We ran revTPSS on tetragonal Ni5CuIn4 in P4/mmm and found that its D(E) averaged from about 0.2 eV below to about 0.2 eV above E_F is 0.492 states/eV per atom.
When tetragonal PdAgGa2 in P4/mmm is calculated with HSE03, the D(E) averaged from about 0.2 eV below to about 0.2 eV above E_F is 0.250 states/eV per atom.
When tetragonal Co5AlCu in I4mm (+1.6% biaxial strain parallel to (001), zero out-of-plane strain) is calculated with GGA-PBEsol, the D(E) averaged from about 0.2 eV below to about 0.2 eV above E_F is 1.126 states/eV per atom, the DOS spin polarization near E_F is -63.60 %, the highest spin magnetic moment among all atomic sites is 1.738 μ_B, the strain energy is 7.116 meV atom⁻¹ and the average in-plane stress (tensile positive) is 6.125 GPa.
When monoclinic CoPdNi2Si4 in Pm (+3% (001) biaxial strain) is calculated with HSE, the D(E) averaged from about 0.2 eV below to about 0.2 eV above E_F is 0.167 states/eV per atom.
When tetragonal Ni5AgSe in P4/mmm is calculated with HISS, the D(E) averaged from about 0.2 eV below to about 0.2 eV above E_F is 0.412 states/eV per atom.
We ran DFT-LDA on orthorhombic PtNO2F6 in Cmmm (uniaxial strain ε = -0.8% along [010]) and found that its D(E) averaged from about 0.2 eV below to about 0.2 eV above E_F is 0.727 states/eV per atom, its DOS spin polarization near E_F is -55.87 % and its highest spin magnetic moment among all atomic sites is 0.418 μ_B.
We ran r²SCAN on Zn2CoSn in P63/mmc and found that its D(E) averaged from about 0.2 eV below to about 0.2 eV above E_F is 0.339 states/eV per atom.
When trigonal Zr3CrAl2C2 in P3m1 is calculated with vdW-DF, the D(E) averaged from about 0.2 eV below to about 0.2 eV above E_F is 0.449 states/eV per atom, the DOS spin polarization near E_F is 23.09 % and the highest spin magnetic moment among all atomic sites is 1.716 μ_B.